crystal, symmetry, theory, electron effective mass [m_e]
triclinic Na2PdCr2O8, "P-1, #2", r²SCAN, 2.00
Fr5AgPoO2, P4/mmm, r2SCAN+rVV10, 0.38
monoclinic SrSn2F6, "C2/c, #15", r²SCAN, 1.00
triclinic Mg7FeSi4O16, "P-1, #2", r2SCAN+U, 17.00
triclinic C2H9N4O4PS, "P-1, #2", r2SCAN+rVV10, 5.10
monoclinic calcium magnesium tungstate, "C2/m, #12", r²SCAN, 1.80
orthorhombic RbBBr3, "Pnnm, #58", r2SCAN+rVV10, 0.56
triclinic Ag2PO4, "P-1, #2", r²SCAN, 3.00